compound & system & theory & remark & result \\
\hline
Cl-covered Ge(111) & reaction BH3(g) + Cl* → BH2* + HCl(g) (exchange with a surface group; the two bonds swap partners) at a surface Ge atom, A = 1.25 nm² per surface cell & HSE06-D3(BJ)//r2SCAN+rVV10 with a CCSD(T) cluster correction & not checked against measurements & adsorption energy before reaction (negative if bound) -0.14 eV; E$_{rxn}$ (separated products vs. separated reactants) 0.39 eV; pre-desorption reaction energy, from separated reactants to adsorbed products 0.26 eV; desorption energy of the volatile product 0.13 eV \\
α-cristobalite SiO$_{2}$(101) slab with 4.9 single Si–OH groups per square nanometer of surface & reaction O-H* + B(OiPr)3 → O-B(OiPr)2* + iPrOH (first ligand exchange), in-plane supercell area of 1.63 nm² & RPBE//r2SCAN+rVV10 & not checked against measurements & reactant adsorption energy (negative if bound) 0.40 eV; energy of reaction ΔE$_{r}$ (reactants and products both separated) 0.09 eV; pre-desorption reaction energy E$_{rxn}$ (vs. separated reactants) 0.05 eV; energy of desorption of the volatile reaction product 0.04 eV \\
Si(110), with one F on each top Si atom & etch step (*Si)(*SiF)SiF2 + HCl(g) → (*Si)SiClF2 + *SiHF (HCl breaking the Si-Si chain bond; once the site has reacted with 1 F2), 1.25 nm² cell & rev-vdW-DF2//r2SCAN+rVV10 & not checked against measurements & reactant adsorption energy (negative if bound) -0.23 eV; product energy relative to the separated reactants -0.27 eV \\